First-principles data

Compound & Space group & System & Theory & Result \\
\hline
tetragonal intermetallic Ni$_2$InSn & P4mm, No. 99 & at 4 GPa & optB88-vdW & electronic density of states near the Fermi level (within about 0.2 eV) 0.373 states/eV per atom; Fermi-surface average of v$_F$ 6.250 10⁵ m/s \\
orthorhombic intermetallic PdAuBi$_8$ & C222, No. 21 & -3% biaxial strain in the (100) plane, other dimensions held & rev-vdW-DF2 & electronic density of states near the Fermi level (within about 0.2 eV) 0.562 states/eV per atom \\